crystal, space group, system, functional, remark, result
wurtzite AlN, -, "complex formed by a substitutional Ti impurity at the Al site and a substitutional Mg impurity at the Al site, charge -1, spin 1/2, about Cs symmetry, nucleus: Ti with 4 N at 1.90 to 2.09 Å, part of the defect and with the most spin", DD-PBE0 on HSE06 geometries, not checked against measurements, nuclear quadrupole coupling constant C_Q of ⁴⁷Ti 29.8 MHz
amorphous indium zinc oxide with an atomic In:Zn ratio of 2:1, -, "O atom (neighbours Zn at 1.92 Å (which has 3 O), Zn at 1.98 Å (4 O), In at 2.11 Å (5 O), In at 2.57 Å (5 O); 2.47 Å from the defect) at interstitial H (charge -1; as H on metal; nearest metals In at 1.7 Å, Zn at 1.8 Å, In at 2.1 Å, In at 3.3 Å and In at 3.4 Å)", HSE06 ΔSCF on r2SCAN geometries, "not checked against measurements; a learned potential made the glass; usually not the lowest form at this charge; without the cell's charged background, about 0.2 eV higher per unit of positive charge", "O 1s chemical shift in binding energy, referenced to the average of all O sites in the defect-free film -0.25 eV"
post-reaction complex for the gas-phase ligand metathesis Pt(CH2CHCH2)2 + Si2H6 → PtH(CH2CHCH2) + CH2CHCH2SiH2SiH3, -, singlet, ωB97X-D3(BJ), -, Si-C internuclear distance for the bond formed in going from reactants to products 1.89 Å; Si–C Mayer BO (bond made in the reaction) 1.02
"initially bare GaN(10-10), after replacing 2 N by 3 O at 3.0 places per nm²", -, 0.99 nm² cell, HSE06//r2SCAN+rVV10, -, valence band maximum of the slab's upper half relative to vacuum -7.84 eV; conduction band edge of the slab's upper half on the absolute (vacuum) scale -5.04 eV
alpha-Al2O3, R-3c, "F on O's site next to Mg on Al's site, charge -1, spin 1/2, about C1 symmetry, nucleus: O with 4 Al at 1.82 to 2.04 Å, 2.04 Å from the atom with the most spin", HSE06 hybrid DFT, this charge is never the stable one, PAW-sphere p spin population of the atom 0.044 electrons
pristine platinum (111) substrate, -, "Si atom (in Cl2Si; bonded to 2 Cl, and to 3 Pt of the surface) of reacted Si2Cl6 (split into Cl3Si (on Pt), Cl2Si (on Pt) and Cl (on Pt)), coverage 0.94 per nm²", PBEsol ΔSCF on r2SCAN+rVV10 geometries, not checked against measurements; other products may be lower, Si 2p3/2 binding energy shift with respect to Si bound to 3 Cl and another Si in gaseous Si2Cl6 (adsorbate-free surface's work function added) -2.47 eV
N on Si's site near the interface of pseudomorphic Si0.75Ge0.25 on Si(001), -, 3.1 Å into the Si0.75Ge0.25 from interface 1, HISS, one site in one model; the same calculation in HSE06 missed its lab check, "E_t − E_v (+1/0), Si0.75Ge0.25 0.12 eV; E_t − E_v (0/-1), Si0.75Ge0.25 0.89 eV"
wurtzite-structure Zn0.67Mg0.33O with 16.7% of its cation sites occupied by Sr, -, "stress-free, one quasi-random Zn24Mg16Sr8O48 cell", HSE06 hybrid DFT, this method missed its lab check, computed E_g (counting any defect levels) 3.47 eV
InN:Se (P6₃mc) with [Se] = 4.5×10²⁰ cm⁻³ (1.39% of N sites), -, "periodic array of neutral dopants, at the undoped r2SCAN lattice, no spin-orbit coupling", r2SCAN meta-GGA, not checked against measurements, E_V(doped) − E_V(undoped) with the host cores aligned -0.019 eV; unfolded weight at the valence band edge E_v 99 %; VBM weight on Se 0.4 %
NH2 on Cp-precovered Rh(211) (1.7 Cp/nm²), -, 1.78 nm² cell, r2SCAN+rVV10//rev-vdW-DF2, the same calculation in rev-vdW-DF2 missed its lab check on clean surfaces; the search may have missed a lower arrangement of the layer; the slab's lower magnetic state isn't used; the clean surface's cell may differ in width, shift in adsorption energy vs. the clean surface (positive if weaker) 0.08 eV
amorphous oxide with a metal composition of In:Ga:Zn = 3:2:1, -, "O atom (bonded to 1 In, 1 Ga and 2 Zn; 3.87 Å from the defect) at interstitial H (charge +1; as a hydroxyl; nearest metals Ga at 2.5 Å, In at 2.6 Å, In at 2.8 Å, In at 3.1 Å and In at 3.3 Å)", r2SCAN meta-GGA, such values missed their lab check; a learned potential made the glass, ¹⁷O QCC (C_Q) -2.45 MHz; η (EFG) 0.34
stibnite Sb2S3, -, "substitutional Nb impurity at the Sb site, on the 4c site with 5 S neighbours at a mean 2.70 Å", DD-RSH-CAM, -, "zero-phonon transition energy for hole capture by the q = +1 defect 0.96 eV; E_rel (h⁺ capture at q = +1) 0.36 eV; ⟨ħω⟩ (h⁺ capture, initial q = +1) 29 meV; lower bound on the Huang–Rhys factor S for hole capture in charge state +1 12.4; classical barrier ΔE_b for non-radiative hole capture in the +1 charge state 0.25 eV; free-to-bound emission peak (radiative hole capture, initial q = +1) 0.60 eV"
reaction Ru(CH3)Cp(CO)2* → Ru(CH3)Cp(CO)* + CO* on Ru(0001) precovered with 1.9 (Cp) per nm², -, 1.59 nm² cell, RPBE//rev-vdW-DF2, the top lies below the separated reactants or products, energy of the activated complex relative to the reactant in the gas phase 0.11 eV
α-cristobalite SiO2(101) with a single-silanol density of 4.9 nm⁻², -, "band of the antisymmetric Ru-C stretch of CH bonded to two C and Ru (mixed with the skeletal bend at CH bonded to two C and Ru; one mode per cell) at the reacting site before the step O-Ru(C5H5)* + H2O + H2O → O-Ru(OH)* + CpH + H2O (earlier: RuCp2 binds at O-H and loses Cp as CpH), 1.6 nm² cell", r2SCAN+rVV10, -, "mean length of the bonds involved in the stretch 2.087 Å; k_∥ (Cartesian, interatomic, along the bond) 9.7 eV/Å²; relative contribution of the named vibration to the band 70 %"
bare (110) facet of InP, -, "etch step *InCl + Cl2(g) → *InCl-Cl + Cl (on 1 P), where Cl is shared with In (Cl2 splitting its Cl-Cl bond; once the site has reacted with 1 Cl2), 1.47 nm² cell", r2SCAN+rVV10, -, length of the newly formed In-Cl bond in the product 2.55 Å
"Si0.5Ge0.5(100)-(2×1), with one H on each dimer atom", -, "band of the rock of CH3 bonded to N (mixed with the rock of CH3 bonded to C; the higher in wavenumber of 2 such; 3 modes per cell) at the reacting site after the step Si-H* + Hf(NEtMe)4 → Si-Hf(NEtMe)3* + HNEtMe, 1.2 nm² cell", DFT (PBEsol), not checked against measurements; one random arrangement of the alloy; the product may have lower forms, IR intensity per cell with the field normal to the surface 21 km/mol
zinc-blende GaAs, -, "complex formed by H at an interstitial site and a substitutional S impurity at the As site, charge 0, C3v symmetry, local vibrational mode: the 2nd highest of 4, a bend or wag of H across its bond to Ga, 2-fold degenerate", HSE06 at r2SCAN's lattice, -, "harmonic vibrational frequency (64-site supercell, single k-point) 790 cm-1"
the gas-phase dissociative electron attachment e⁻ + GeMe3(dmp) → GeMe2(dmp)⁻ + CH3, -, dmp: 3-dimethylaminopropyl, ωB97M-V//ωB97X-D3(BJ), not checked against measurements, "E_th (thermochemical, 0 K) 2.13 eV"
the reaction CH3* → CH2* + H* on Ir(100), -, -, r2SCAN+rVV10//rev-vdW-DF2, not checked against measurements, energy of reaction with all species adsorbed separately -0.46 eV
hydroxylated β-Ga2O3(010) with a terminal-OH coverage of 5.8 per nm² and a bridging-OH coverage of 5.8 per nm², -, "reaction O-ZnMe* + H2O → O-Zn(OH)* + CH4 (co-reactant's ligand exchange; following O-H* + ZnMe2 → O-ZnMe* + CH4; the grafted Zn is bonded to one O and two OH of the surface), 1.37 nm² cell", r2SCAN+rVV10, this method missed its lab check on barriers, "transition-state energy relative to the adsorbed state 1.09 eV; ΔE_TS with reactants at infinite separation as reference 0.17 eV; E_a,rev (from adsorbed products) 0.52 eV"
"the aqueous conversion of [WO3(C2H4NO2)(C2H5NO2)]⁻ (distorted octahedral, singlet, ligand bound by 1 amine N and 2 carboxyl O, protonated at amine N) to [WO2(C2H4NO2)(C2H5NO2)(OH)2]⁻ (octahedral, singlet, ligand bound by 1 amine N and 1 carboxyl O, protonated at amine N)", -, "balanced by liquid water; ligand, in any protonation state: glycinate", PBE0-D3(BJ)/SMD//B3LYP-D4 with no outer waters, not checked against measurements, change in standard Gibbs free energy at 25 °C 20.0 kJ mol⁻¹
cubic CdTe, -, substitutional Sb impurity at the Cd site, HSE06 hybrid DFT, "spin-orbit coupling matters here, and is left out", trap level E_t − E_v (+1/0) 1.36 eV; trap depth E_c − E_t (+1/0) 0.21 eV
O vacancy close to the o-HfO2(100)/a-Al2O3 heterointerface, -, "5.9 Å into the orthorhombic HfO2 from interface 1, at a site bonded to 3 Hf", HSE06 hybrid DFT, one site in one model; a metastable level; this method missed its lab check, (+1/0) charge transition level above the VBM of orthorhombic HfO2 4.15 eV; E_C − ε(+1/0) for orthorhombic HfO2 1.88 eV; (+1/0) charge transition level above the a-Al2O3 VBM 3.88 eV; CTL (+1/0) depth below the a-Al2O3 CBM 1.56 eV; (0/-1) charge transition level above the VBM of orthorhombic HfO2 5.31 eV; E_C − ε(0/-1) for orthorhombic HfO2 0.72 eV
rhombohedral NbLiO3, R3c, substitutional Pt impurity at the Li site, r2SCAN meta-GGA, this charge state isn't settled, "net atomic charge of Pt from Bader analysis, defect charge state +6 2.06 e"